DFT results

1. LiAlHf2O6 (lithium aluminum hafnium oxide) (Pmm2), lattice parameters set to LiAlTi2O6 values: DFT (PBEsol) m_h* (harmonic average over directions) 3.113 m₀
2. C5H12N2S (P21/c): DFT-LDA m_h* (harmonic average over directions) 3.165 m₀
3. CsCl-type SrSe (Pm-3m): WC m_h* (harmonic average over directions) 0.330 m₀
4. BaSnV2O8 (barium tin vanadium oxide) (P-3m1): DFT (PBEsol) (remark: doubtful) m_h* (harmonic average over directions) 2.031 m₀
5. NaLiSc2S4 (sodium lithium scandium sulfide) (P3m1), -3% (0001) biaxial strain: MS2 m_h* (harmonic average over directions) 0.524 m₀
6. ZnCs2GeSe4 (P4/nbm): r2SCAN meta-GGA m_h* (harmonic average over directions) 0.755 m₀
7. Ba3SrPd2O6 (barium strontium palladium oxide) (C2): r2SCAN meta-GGA (remark: doubtful) m_h* (harmonic average over directions) 1.974 m₀
8. CO2 (Pbcn), at a pressure of 4 GPa: HLE17 (remark: doubtful) m_h* (harmonic average over directions) 2.939 m₀
9. LaYAl2O6 (lanthanum yttrium aluminum oxide) (Imm2), +1.6% strain applied along the [100] axis: r2SCAN meta-GGA m_h* (harmonic average over directions) 1.652 m₀, E_strain 2.716 meV/atom, uniaxial stress (tension positive) 5.363 GPa
10. Al2SeSCl2 (Pm), +2.4% strain along [010], no Poisson relaxation: DFT-LDA (remark: doubtful) m_h* (harmonic average over directions) 1.592 m₀
11. C6H2B2Cl2Se4 (P-1), at 2 GPa: optB88-vdW (remark: doubtful) m_h* (harmonic average over directions) 2.257 m₀
12. ZnPtC4N4 (P4_2/mcm), at a pressure of 3 GPa: DFT (PBEsol) m_h* (harmonic average over directions) 7.999 m₀
13. CdHgZn2Te4 (cadmium mercury zinc telluride) (Pm), -2.4% (001) biaxial strain: DFT (PBEsol) m_h* (harmonic average over directions) 0.121 m₀, E_strain 8.943 meV/atom, ⟨σ_∥⟩ (tension positive) -1.868 GPa
14. BiSnSbTe4 (P2_1/m): r2SCAN+rVV10 m_h* (harmonic average over directions) 0.145 m₀
15. C5H13Cl3N2Zn (P21), at 8 GPa: r2SCAN+D3(BJ) m_h* (harmonic average over directions) 2.026 m₀
16. BiCuRb2Cs3Sb (R3m): revTPSS (remark: doubtful) m_h* (harmonic average over directions) 1.107 m₀
17. Na2TaNbO6 (sodium tantalum niobium oxide) (Imm2): AM05 (remark: doubtful) m_h* (harmonic average over directions) 1.585 m₀
18. ordered Ga0.625Al0.375As (R3m): DFT (PBEsol) m_h* (harmonic average over directions) 0.139 m₀
19. PtPdSe2O6 (P-1), -2% strain applied along the [001] axis: rev-vdW-DF2 m_h* (harmonic average over directions) 1.975 m₀, E_strain 0.466 meV/atom, uniaxial stress (tension positive) -0.474 GPa
20. C2HI5 (Pnma), at a pressure of 1.5 GPa: rVV10 m_h* (harmonic average over directions) 1.497 m₀
21. AuS2Cl (C2221): r2SCAN+D3(BJ) m_h* (harmonic average over directions) 0.777 m₀
22. USrO4 (uranium strontium oxide) (R-3m): r2SCAN meta-GGA m_h* (harmonic average over directions) 1.496 m₀
23. hexagonal La2O3, +2% strain applied along the [11-20] axis: WC (remark: doubtful) m_h* (harmonic average over directions) 1.483 m₀
24. C8H20Cu2I2N4S4 (P-1), at a pressure of 1 GPa: r2SCAN+D3(BJ) (remark: doubtful: the cell may not be fully relaxed) m_h* (harmonic average over directions) 4.011 m₀
25. C2N2 (Pbca), at 2 GPa: r2SCAN+D3(BJ) m_h* (harmonic average over directions) 2.381 m₀
26. Sr2HfS4 (strontium hafnium sulfide) (Pbam): r2SCAN meta-GGA m_h* (harmonic average over directions) 0.649 m₀, Voigt–Reuss–Hill shear modulus 31.70 GPa, VRH Young's modulus 80.49 GPa, Poisson's ratio (Voigt–Reuss–Hill average) 0.270, longitudinal wave speed c_L in a polycrystal 4.684 km s⁻¹
27. BaCuPS4 (I-4): PBEsol+D3(BJ) (remark: doubtful) m_h* (harmonic average over directions) 1.785 m₀
28. Cs3Cl2Br (P-6m2): DFT (PBEsol) (remark: doubtful) m_h* (harmonic average over directions) 4.065 m₀
29. Fe2As2N3Br3 (P1): HSE06 hybrid DFT (remark: doubtful) m_h* (harmonic average over directions) 0.777 m₀
30. CrTeBr (R3m): HSE06 hybrid DFT m_h* (harmonic average over directions) 0.539 m₀, largest atomic spin magnetic moment 3.443 Bohr magnetons
31. Al5Ga3PAs7 (R3m), at a pressure of 1.5 GPa: MVS m_h* (harmonic average over directions) 0.348 m₀
32. C7H5N3S6 (P-1): rVV10 m_h* (harmonic average over directions) 1.304 m₀, Voigt–Reuss–Hill shear modulus 5.73 GPa, VRH Young's modulus 15.38 GPa, Poisson's ratio (Voigt–Reuss–Hill average) 0.342